{"compound": "LiAlGe", "space_group": "F-43m", "method": "LDA", "formation energy [eV/atom]": -0.35}
{"compound": "WSi", "space_group": "#129", "system": "+1% strain applied along the [100] axis", "method": "PBEsol", "density of states within about 0.2 eV of the Fermi level [states/eV per atom]": 0.244, "mean Fermi velocity [10⁵ m/s]": 4.719, "energy relative to the unstrained cell [meV/atom]": 1.267, "uniaxial stress, positive in tension [GPa]": 2.869}
{"compound": "MoV₅Si₂", "space_group": "#115", "method": "PET-MAD-S 1.6 (machine-learned potential)", "volume [Å³/atom]": 13.1}
{"compound": "Ge5Si2C", "space_group": "P3m1", "system": "-0.75% uniaxial strain along [11-20]", "method": "HSE06", "density of states within about 0.2 eV of the Fermi level [states/eV per atom]": 0.046, "energy relative to the unstrained cell [meV/atom]": 0.507, "uniaxial stress, positive in tension [GPa]": -1.132}
{"compound": "SnCaS₂", "space_group": "#123", "method": "SevenNet-l3i5 (machine-learned potential)", "volume [Å³/atom]": 24.1}
{"compound": "Ag₂NaCsTe₂", "space_group": "#164", "method": "HSE06", "formation energy [eV/atom]": -0.73}
{"compound": "Sc₄AsP₂Te", "space_group": "#65", "method": "PBEsol", "density of states within about 0.2 eV of the Fermi level [states/eV per atom]": 0.253, "shear modulus (Hill average) [GPa]": 59.31, "Young's modulus (Hill average) [GPa]": 146.6, "Poisson's ratio (Hill average)": 0.236, "longitudinal speed of sound in a polycrystal [km/s]": 6.110, "transverse speed of sound in a polycrystal [km/s]": 3.591}
{"compound": "AlNaP₂Se₄S₂", "space_group": "#1", "method": "rVV10", "volume [Å³/atom]": 23.9}
{"compound": "PdPtCo₂Si₂", "space_group": "#99", "method": "HSE06", "elastic constant C33 [GPa]": 386.1, "elastic constant C44 [GPa]": 74.21, "Poisson's ratio (Hill average)": 0.339, "longitudinal speed of sound in a polycrystal [km/s]": 5.631, "transverse speed of sound in a polycrystal [km/s]": 2.777, "elastic Debye temperature [K]": 401.4}
{"compound": "BiAgLi₂Br₆", "space_group": "#146", "system": "under biaxial strain of +1% in the (0001) plane", "method": "HSE06", "computed band gap [eV]": 3.60}
{"compound": "ZrV3C4", "space_group": "Pmmm", "method": "PET-OMat-S (machine-learned potential)", "lowest optical phonon at the zone centre (negative if imaginary) [cm⁻¹]": 125.2}
{"compound": "Al₂GaIn₂P₅", "space_group": "#119", "method": "r²SCAN", "formation energy [eV/atom]": -0.53}
{"compound": "Sb₃GaS₃Se₃", "space_group": "#146", "system": "at the lattice parameters of In₃GaS₃Se₃", "method": "PBEsol", "mean distance to the nearest neighbour [Å]": 2.517, "mean distance from the Sb site to its 6 nearest neighbours [Å]": 2.721}
{"compound": "AgC₂Se₂O₆F₆", "space_group": "#2", "method": "HSE06+D3(BJ)", "volume [Å³/atom]": 15.3}
{"compound": "Sn₃Ca₄As₅", "space_group": "#8", "method": "rev-vdW-DF2", "remark": "doubtful: it includes the strain energy of another functional's geometry", "energy of mixing from CaSn2 and CaAs2 in the Cmcm structure [meV/atom]": 11.71}
{"compound": "SnInAu₂Sb₂", "space_group": "#160", "method": "HISS", "remark": "doubtful: it relaxed to a cell whose proportions differ from the given one's by over 8%", "computed band gap [eV]": 0.00}